Simulation summary

We ran rev-vdW-DF2 on the reaction H2* → 2 H* on Co/Si-terminated CoSi(100) precovered with 13.7 Si per nm² (surface cell area 1.17 nm²) (remark: not checked against measurements) and found that its ΔE of reaction with adsorbates at infinite separation is -0.92 eV.

When Ba on Hf's site next to interstitial Cu in monoclinic HfO2 in P21/c (charge +1, spin 1, about C1 symmetry, nucleus: Hf with 7 O at 2.03 to 2.37 Å, 3.35 Å from the atom with the most spin) is calculated with DD-PBE0 on HSE06 geometries (remark: hardly checked against measurements for such a metal; the isotropic part lacks core polarization), the isotropic component of the ¹⁷⁷Hf hyperfine tensor is -11.3 MHz and the ¹⁷⁷Hf dipolar HFC A_dip (A∥ = A_iso + 2A_dip) is 0.29 MHz.

We ran rev-vdW-DF2 on the band of the free N-H stretch of hydrogen-bonded NH2 bonded to Hf and Si (one mode per cell) at the reacting site after the step N-H* + HfCl4 → N-HfCl3* + HCl on β-Si3N4(10-10) with 4.5 NH2 and 4.5 NH per nm² (1.3 nm² cell) (remark: the product may have lower forms) and found that its mean bond distance of the stretching bonds is 1.028 Å.

When the reaction N-H* + AlH3(NMe3) → N-AlH2(NMe3)* + H2 (first ligand exchange) on AlN(10-10) with every surface Al capped by one NH2 and every surface N by one H (0.93 nm² supercell) is calculated with HSE06-D3(BJ)//r2SCAN+rVV10, the computed gap between the highest occupied and lowest unoccupied levels of the unreacted thin slab (surface states included) is 4.89 eV, the energy of the slab's highest occupied state with respect to vacuum prior to reaction is -5.95 eV and the vacuum-aligned lowest empty level of the slab before the surface reaction is -1.06 eV.

We ran r2SCAN+rVV10 on MoO2Cl2 on the fluorinated anatase TiO2(001) surface (terminal F, 4.7 per nm²) (0.78 intact molecules per nm²) (remark: the real surface's reconstruction is left out) and found that its deformation energy of the surface is 1.36 eV, its E(adsorbate in adsorbed geometry) − E(relaxed free adsorbate) is 1.57 eV, its adsorbate-surface interaction energy relative to the deformed fragments is -4.38 eV, its nonlocal dispersion contribution to the adsorption energy is -0.48 eV, its change in zero-point energy upon adsorption is 0.04 eV and its ω_max of the adsorbate (harmonic) is 1039 cm-1.

When a loss peak (mostly the O-H stretch of weakly hydrogen-bonded OH bonded to Si; the lower in wavenumber of 2 such) in the infrared difference spectrum (after less before, reacting groups only, field normal to the surface, 20 cm-1 line width) of the step O-Hf(C5H5)2Cl* + H2O → O-Hf(C5H5)2(OH)* + HCl (earlier: HfCp2Cl2 binds at O-H and loses Cl as HCl) on α-cristobalite SiO2(101) with 4.9 single silanols per nm² (1.6 nm² cell) is calculated with r2SCAN+rVV10 (remark: such values missed their lab check in r2SCAN+rVV10; the product may have lower forms), the harm. freq. is 3674 cm-1.

When the band of the C-C stretch of CH bonded to two C (the higher in wavenumber of 2 such; one mode per cell) at the reacting site after the step O-H* + Hf(MeCp)2Me(OMe) → O-Hf(MeCp)2(OMe)* + CH4 on hydroxylated α-Al2O3(0001) (15.3 bridging OH/nm²) (cell area 1.4 nm²) is calculated with r2SCAN+rVV10 (remark: the product may have lower forms), the contrib. of named motion to band is 61 %.

We ran r2SCAN ΔSCF on r2SCAN+rVV10 geometries on an N atom (bonded to 2 C and Hf; one of 2 alike) of intact adsorbed HfCp(NMe2)3 on Ru(0001), with a quarter layer of O in hcp hollows (2×2) (coverage 0.99 per nm²) (remark: not checked against measurements; the hole is probably overscreened in this small cell) and found that its core-level N 1s binding-energy shift (relative to N bonded to 2 C and Hf in gaseous HfCp(NMe2)3, a mean over 3 such atoms, after adding the adsorbate-free surface's work function) is 0.04 eV and its final-state (screening) part of the N 1s shift (relative to N bonded to 2 C and Hf in gaseous HfCp(NMe2)3, a mean over 3 such atoms, after adding the adsorbate-free surface's work function) is -1.51 eV.